Task: estimate the r²SCAN+rVV10 result for CO adsorbate on monoclinic HfO₂(001) bearing 7.6 bridging F per nm² from fluorination (molecular adsorption, coverage 0.95 nm⁻²) (remark: one of several forms of this termination; the surface is metastable, as it has a lower form).
Answer: minimum C-Hf distance between adsorbate C and surface Hf 2.51 Å and largest Δr(C–O) upon adsorption -0.006 Å